When CdNa2S2 [Ibam] is calculated with DFT (r2SCAN), the crystal density is 3.12 g/cm3, the ΔE vs. competing phases is 43 meV per atom and the atomization energy per atom is 2.90 eV atom⁻¹.